Compound	Symmetry	System	Method	Mean electron effective mass [electron masses]
Cu$_2$ZnSiS$_2$Se$_2$	#42	12 GPa	HSE06	0.23
Ga4Al4TeSe7	P3m1	-	TASK	0.62